First-principles data

- RhPt$_2$AlGa (No. 65), -1.2% isotropic strain within the (100) plane: MACE-MPA-0 (machine-learned potential) volume per atom 14.8 Å³/atom
- Zr$_3$TiAs$_4$ (No. 156): PET-OMAD-S (machine-learned potential) c$_{44}$ 117.2 GPa, Voigt-Reuss-Hill Poisson ratio ν$_{VRH}$ 0.276, polycrystalline longitudinal sound velocity 5.530 km/s, isotropic aggregate V$_S$ 3.078 km/s, Debye temperature from elastic constants 381.9 K
- SrCa$_3$Rh$_2$Ag$_2$N$_2$ (No. 69): DFT-PBEsol B$_0$ 79 GPa
- Sc$_3$TiSn$_2$N$_2$ (No. 156), -1.6% isotropic strain within the (0001) plane: DFT-PBEsol density of electronic states g(E) within roughly 0.2 eV on either side of the Fermi level 0.374 states/eV per atom, strain energy 7.557 meV atom⁻¹, mean in-plane stress σ$_∥$ (positive = tensile) -4.905 GPa
- BaIn2O4 (R-3m): r2SCAN+D4 CBM effective mass 0.41 m0
- Mg3Y4Ga (P4/mmm): DFT-PBEsol reflectivity R(λ = 589 nm) 55.63 %, refractive index at 589 nm 2.652, imaginary part of the refractive index at 589 nm 3.251, refractive index at 193 nm 0.815, imaginary part of the refractive index at 193 nm 2.153
- LaPdCuLi (No. 160), shear strain of +1.2% between the [11-20] and [1-100] directions: r2SCAN+SOC calculated band gap E$_g$ 0.00 eV
- NaLi$_3$PtO$_4$ (No. 1), ordered, space group Cm, 54% unlike pairs: WC (remark: doubtful: it includes the strain energy of another functional's geometry) energy relative to the Cm ordering with 58% unlike pairs 50.40 meV atom⁻¹
- C$_3$H$_3$BrO$_2$ (No. 36), under an applied pressure of 4 GPa: r2SCAN+rVV10 calculated minimum vertical band gap 3.107 eV
- LaAlTeSe (No. 6), uniaxial strain ε = -2.25% along [010]: DFT (LDA) (remark: doubtful: the gap is so narrow that the bands may be crossed or inverted) calculated minimum vertical band gap 0.605 eV
- Zr$_2$Nb$_2$C$_3$ (No. 12): PBEsol+DMFT maximum dynamically screened moment of a d shell in the paramagnetic state 0.050 μB, largest instantaneous d-shell magnetic moment 1.669 μB, quasiparticle mass renormalisation 1.050
- VCuAl (P4/nmm), -1% biaxial strain in the (100) plane: DFT-PBEsol volume per atom 13.0 Å³/atom